First-principles data

crystal  space group  system  method  remark  result
Ru3Pt  Pm-3m  -  LDA (VWN)  -  near-Fermi-level density of states (DOS, window half-width ≈ 0.2 eV) 0.998 states/eV per atom; average Fermi velocity 5.907 10⁵ m/s
ZnHgSSe  R3m  constrained to the CdHgSSe lattice  DFT (PBEsol)  without LO-TO splitting  highest phonon wavenumber at q = 0 (without LO–TO splitting) 244 1/cm
WSeO6  P4mm  -  PET-OMAD-S (machine-learned potential)  without LO-TO splitting  highest phonon wavenumber at q = 0 (without LO–TO splitting) 985 1/cm
Sn2PbSeTe2  P3m1  -  DFT-LDA  -  heat of formation -0.33 eV/atom
Hf2GeSiO8  I-4  biaxially strained by +2% in the (100) plane, cell otherwise fixed  MACE-MPA-0 (machine-learned potential)  -  strain energy Es 12.03 meV per atom; direction-averaged in-plane stress σip (positive for tension) 8.860 GPa
TaVAsP  Imm2  -  optB88-vdW  -  near-Fermi-level density of states (DOS, window half-width ≈ 0.2 eV) 0.354 states/eV per atom; average Fermi velocity 2.548 10⁵ m/s
Fe5B2Si  I4/mcm  -  DFT (PBE)  -  heat of formation -0.34 eV/atom
SnMoTeO8  P3m1  -  r2SCAN meta-GGA  -  CBM effective mass 0.51 m₀